First-principles data

SevenNet-0 (machine-learned potential) gives C4 Mo1 Si2 Ta1 in P3m1 a lowest Γ-point phonon frequency excluding acoustic modes (imaginary reported as negative) of 33.74 cm⁻¹. PET-OMAD-S (machine-learned potential) gives BaNbAs2 in R-3m a lowest Γ-point phonon frequency excluding acoustic modes (imaginary reported as negative) of 89.14 cm⁻¹. PET-OMat-S (machine-learned potential) predicts that C4 Mo3 Ti3 in P3m1 has a lowest Γ-point phonon frequency excluding acoustic modes (imaginary reported as negative) of -63.25 cm⁻¹. SevenNet-l3i5 (machine-learned potential) predicts that La4BiSe2S in Fmmm has a lowest Γ-point phonon frequency excluding acoustic modes (imaginary reported as negative) of 34.26 cm⁻¹. PET-OMAD-S (machine-learned potential) predicts that Sr4Ir4Ga2PbGe in I4mm has a lowest Γ-point phonon frequency excluding acoustic modes (imaginary reported as negative) of 43.87 cm⁻¹. SevenNet-0 (machine-learned potential) gives Ni7 Re1 in Fm$\bar{3}$m a lowest Γ-point phonon frequency excluding acoustic modes (imaginary reported as negative) of 96.20 cm⁻¹. r2SCAN predicts that Hg1 O4 W1 in I4$_{1}$/a has a lowest Γ-point phonon frequency excluding acoustic modes (imaginary reported as negative) of 67.82 cm⁻¹. PBEsol predicts that Au1 Ca2 Pt1 in Amm2 (uniaxial strain ∥ [100]: -1.2%) has a lowest Γ-point phonon frequency excluding acoustic modes (imaginary reported as negative) of 66.77 cm⁻¹. PET-OMAD-S (machine-learned potential) predicts that Al1 In2 N1 Sb2 in F222 has a lowest Γ-point phonon frequency excluding acoustic modes (imaginary reported as negative) of -43.51 cm⁻¹. PET-OMat-S (machine-learned potential) gives Hg7 Mg1 S4 Se4 in P3m1 a lowest Γ-point phonon frequency excluding acoustic modes (imaginary reported as negative) of 14.50 cm⁻¹. PBEsol gives Co1 K1 O2 in R$\bar{3}$m a lowest Γ-point phonon frequency excluding acoustic modes (imaginary reported as negative) of 145.8 cm⁻¹. PET-MAD-S 1.6 (machine-learned potential) gives Cd2 P1 Pb2 Sb3 in C2 a lowest Γ-point phonon frequency excluding acoustic modes (imaginary reported as negative) of 37.67 cm⁻¹. PBEsol predicts that Al2 As1 B2 Sb3 in Fmm2 has a lowest Γ-point phonon frequency excluding acoustic modes (imaginary reported as negative) of 72.86 cm⁻¹. MACE-MPA-0 (machine-learned potential) predicts that Hf3 In3 V2 in Immm has a lowest Γ-point phonon frequency excluding acoustic modes (imaginary reported as negative) of -102.0 cm⁻¹. PET-OMat-S (machine-learned potential) predicts that Co1 Cu4 Ni2 Pt1 in I4mm has a lowest Γ-point phonon frequency excluding acoustic modes (imaginary reported as negative) of 104.1 cm⁻¹. PBEsol gives NbGe2O6 in P-31m a lowest Γ-point phonon frequency excluding acoustic modes (imaginary reported as negative) of 157.9 cm⁻¹. r2SCAN gives Cu2 Ti1 Zn1 in P4/mmm a lowest Γ-point phonon frequency excluding acoustic modes (imaginary reported as negative) of 145.2 cm⁻¹. MACE-MPA-0 (machine-learned potential) predicts that Ba1 Cu2 Ru3 in P6/mmm has a lowest Γ-point phonon frequency excluding acoustic modes (imaginary reported as negative) of -54.16 cm⁻¹. MACE-MPA-0 (machine-learned potential) predicts that B4 In1 P4 Sb1 in Imm2 has a lowest Γ-point phonon frequency excluding acoustic modes (imaginary reported as negative) of 54.66 cm⁻¹. GFN1-xTB (tight binding) predicts that Cd1 Rh7 in Fm$\bar{3}$m has a lowest Γ-point phonon frequency excluding acoustic modes (imaginary reported as negative) of 80.05 cm⁻¹. PBEsol predicts that F6 Hf1 In1 Na1 in P312 has a lowest Γ-point phonon frequency excluding acoustic modes (imaginary reported as negative) of 52.28 cm⁻¹, a mean electronic dielectric constant ε$_{∞}$ of 2.413, a polarization-averaged long-wavelength refractive index of 1.553 and a birefringence Δn (n$_{e}$ − n$_{o}$) of 0.017. rVV10 gives C2H9N11O8 in C2/c (at 1 GPa) a lowest Γ-point phonon frequency excluding acoustic modes (imaginary reported as negative) of 23.57 cm⁻¹. SevenNet-l3i5+D3(BJ) (machine-learned potential) gives C12Cl8N4S2 in C2/m (remark: doubtful: it relaxed to a cell whose proportions differ from the given one's by over 8%) a lowest Γ-point phonon frequency excluding acoustic modes (imaginary reported as negative) of -29.89 cm⁻¹. PET-OMat-S (machine-learned potential) gives Hf1 Mo2 Sn1 in P2$_{1}$/m a lowest Γ-point phonon frequency excluding acoustic modes (imaginary reported as negative) of 44.29 cm⁻¹.